Computed values

DFT-r2SCAN run on Mg23SY6 [Fm-3m, #225] finished: unscreened intraband plasma energy = 2.36 eV, lowest-energy plasmon = 11.40 eV, negative of the ratio of the real to the imaginary part of the permittivity at 633 nm = 0.57, solar absorptivity of the opaque material = 30 %, VLT (10 nm film) = 21 %, mean imaginary dielectric constant ε₂ due to interband transitions at wavelengths of 800 to 2500 nm = 56
DFT-r2SCAN run on YRh4B4 [P42/nmc] finished: unscreened intraband plasma energy = 3.72 eV, minimum principal-axis bare plasma energy ħω_p,min = 3.15 eV, solar absorptivity of the opaque material = 44 %, VLT (10 nm film) = 24 %, mean imaginary dielectric constant ε₂ due to interband transitions at wavelengths of 800 to 2500 nm = 31